## Co4ZnAl5 in P4/mmm
DFT (r2SCAN) results
E<sub>f</sub>: -0.4 eV atom⁻¹

## La2ScHfPt2 in Ibam
DFT (r2SCAN) results
E<sub>f</sub>: -1.0 eV atom⁻¹